[r2SCAN] amorphous oxide with a metal composition of In:Ga:Zn = 2:1:1, In atom (bonded to 5 O and 1 H; to 6 O without the defect; 2.29 Å from the defect) at an O vacancy holding one H (charge +1; as H on metal; the missing O was bonded to 3 In and 1 Zn; nearest metals In at 1.9 Å, In at 2.2 Å, In at 2.3 Å, Ga at 3.5 Å and Zn at 3.5 Å) (remark: such values missed their lab check, which had only other elements; a learned potential made the glass; includes a lasting rearrangement of the glass): quadrupole coupling C_Q of ¹¹⁵In = 281 MHz, field-gradient asymmetry η = 0.58
[HSE06 on r²SCAN geometries] a-InGaZnO4 model prepared by cooling at 270 K/ps, In atom (bonded to 4 O; 3.04 Å from the defect) at interstitial H (charge +1; as a hydroxyl; nearest metals Ga at 2.6 Å, Zn at 2.7 Å, In at 2.7 Å, In at 3.0 Å and In at 3.0 Å) (remark: such values missed their lab check, which had only other elements; a learned potential made the glass; includes a lasting rearrangement of the glass; the sign means little, as η is near 1): quadrupole coupling C_Q of ¹¹⁵In = 138 MHz
[r²SCAN with semicore states] amorphous oxide with a metal composition of In:Ga:Zn = 10:1:1, In atom (bonded to 6 O at 2.08 to 2.35 Å), defect-free, quenched sample 4 (remark: such values missed their lab check, which had only other elements; a learned potential made the glass): quadrupole coupling C_Q of ¹¹⁵In = -246 MHz